First-principles data

| Compound | Space group | Functional | V/N [Å³ per atom] |
|---|---|---|---|
| tetragonal AgInSn2 | P4/mmm, no. 123 | r²SCAN | 24.3 |
| monoclinic HfCuAl2 | C2/m, no. 12 | GGA-PBEsol | 15.6 |